Computed values

the bands' velocities (r2SCAN, with PBEsol's spin-orbit correction) run on Ti2SnC MAX phase (P63/mmc), spin-orbit: if heavy finished: plasma frequency ωp (r²SCAN, with any spin-orbit correction) = 4.59 eV